At the G₀W₀@r2SCAN level, pretulite (scandium phosphate) (start: r²SCAN) shows a least direct gap by G0W0 from r2SCAN of 8.29 eV and an excess of the least direct gap over the band gap by G0W0 from r2SCAN of 0.27 eV.
According to G₀W₀@r2SCAN, As1 Ca2 N1 Zn1 (P2$_{1}$/m) (start: r²SCAN) has a least direct gap by G0W0 from r2SCAN of 1.91 eV and an excess of the least direct gap over the band gap by G0W0 from r2SCAN of 0.10 eV.
At the G₀W₀@r2SCAN level, chalcopyrite BeSiAs$_{2}$ (start: r²SCAN) shows a least direct gap by G0W0 from r2SCAN of 1.95 eV and an excess of the least direct gap over the band gap by G0W0 from r2SCAN of 0.04 eV.
At the G₀W₀@r2SCAN level, ZnInAsTe (R3m) (start: r²SCAN) shows a least direct gap by G0W0 from r2SCAN of 1.11 eV and an excess of the least direct gap over the band gap by G0W0 from r2SCAN of 0.00 eV.